Calculated properties

Task: estimate the RPBE on r2SCAN geometries result for P on Ta's site at the top of the slip by 1/2[1-11] on (110) in Ta [Im3̄m] (remark: not checked against measurements).
Answer: segregation energy at the site closest to the fault plane (negative = bound) -0.670 eV

Task: estimate the rev-vdW-DF2 result for Ni(CO)₄ on Si-terminated NiSi₂(111) with a preadsorbed N(CH₃)₂ density of 2.6 × 10¹⁴ cm⁻² (supercell area of 1.15 nm²) (remark: an adsorbed state may be short-lived).
Answer: adsorbate net charge from Bader charge analysis -0.06 e, ΔWF on adsorption 0.15 eV and largest harmonic frequency of the adsorbed species 2095 cm-1

Task: estimate the HISS result for an O dangling bond (backed by one Hf) with added H near the interface of amorphous HfO2 on monolayer MoS2 (at a depth of 2.0 Å in amorphous HfO₂ from interface 1) (remark: one site in one model; a lower structure may be missing; not checked against measurements).
Answer: ΔE_rxn for passivation against H₂ molecules at a mid-gap EF of monolayer MoS₂ (negative exothermic) -3.00 eV

Q: What does r2SCAN+rVV10 give for the etch step CHF3(g) → CHF (on 1 Ni) + 2 F (each on 1 Al) (CHF3 breaking its C-F bond) on pristine NiAl(110) surface (0.92 nm² supercell) (remark: not checked against measurements)?
A: The adsorption energy E_ads prior to reaction, with negative values for exothermic adsorption is -0.19 eV and the reaction energy ΔEr from the isolated reactants to the product is -1.46 eV.